Calculated properties

compound  space group  case  experimental value  theory  remark  calculated electronic band gap [eV]
tungsten dinitride  P-6m2  -  -  SCAN  -  1.17
BaSrLa2N2O2  R3m  (1+1) SL  -  LC-ωPBE  doubtful: differences from other cells or methods may come from unequal k-meshes, smearings or other settings  7.92
Mo3WTe4Se4  Pm  -  -  r2SCAN+D3(BJ)  -  0.89
dichromium boride  I4/mcm  -  band gap 0 eV (tetragonal, metallic, no gap)  r²SCAN  -  0.00
Sr6Sn2O  P-3m1  -  -  SOGGA  -  0.00
Ba2AlGaSn2H2  P3m1  (1+1) SL  -  HSE03  -  0.88
AgAuGa2S4  P2221  2 + 2 superlattice  -  HSE06  -  1.47
ZnCdSb2P2  Pm  (2+2) SL  -  HSE06  -  0.00
Y4Zn2MgAl  P4/mmm  (1+1) SL  -  PBEsol  -  0.00
boron monoselenide  -  sheet, bilayer, 180° twist, Se on top of Se  -  r2SCAN+D3(BJ)  -  2.79
YSn  Cmcm  -  -  r2SCAN+D3(BJ)  -  0.00
Al2AsP  P-6m2  (1+1) SL  -  HSE06  -  0.00